DFT results

formula, method, result
chalcopyrite silver aluminum telluride, r2SCAN meta-GGA, density 5.27 g/cm³; energy above competing phases -46 meV/atom; cohesive energy 3.19 eV/atom
orthorhombic RuB2 (001)/tetragonal MoO2 (100) interface, r2SCAN+rVV10, work of separation 1.50 J/m²; shortest distance across 2.06 Å; contact potential -2.62 eV